Calculated properties

We ran r2SCAN on rhombohedral HfSeH2 (R3m, #160) ((0001) plane strained biaxially by -2.25%) and found that its mean atomic volume is 11.5 Å3/atom. When BiTeF (P3m1) (+1.6% uniaxial strain along [11-20], other dimensions held) is calculated with HSE06+D3, the average nearest-neighbor distance ⟨d_NN⟩ is 2.676 Å, the distance from fluorine to the closest atom in its first coordination shell is 2.520 Å and the first-shell F bond distance (max.) is 2.555 Å. We ran r2SCAN on orthorhombic La2Cu4Zn3Hg (C222, #21) and found that its D(E) averaged from about 0.4 eV below to about 0.4 eV above E_F is 0.602 states/eV per atom, its Voigt–Reuss–Hill shear modulus is 14.45 GPa, its isotropic Young's modulus in the Voigt–Reuss–Hill (VRH) scheme is 40.93 GPa, its max. Γ phonon freq. (computed cell) is 204.3 1/cm, its Poisson's ratio (Voigt–Reuss–Hill average) is 0.417 and its longitudinal acoustic velocity (polycrystalline average) is 3.515 km/s. When Li3TaSe2Te2 (Cmm2) (-0.75% uniaxial strain along [010]) is calculated with PBEsol (remark: without LO-TO splitting), the highest-frequency Γ mode without LO–TO splitting is 390 1/cm. When BeAg2PbSe4 (I-4) is calculated with HSE06, the effective mass of electrons is 0.10 m_0. We ran r2SCAN on Mg2Si2PSbAs2 (C2) and found that its mean atomic volume is 24.2 Å3/atom. When B7P2Bi3Sb2 (R3m) (at 2.5 GPa) is calculated with r2SCAN, the ΔV/V is -2.280 %. When monoclinic Ba2MgIn3 (Cm, #8) ((001) plane strained biaxially by -0.75%) is calculated with SevenNet-l3i5 (machine-learned potential), the strain energy per atom is 0.594 meV atom⁻¹ and the half-trace of the in-plane stress tensor (compression negative) is -0.378 GPa.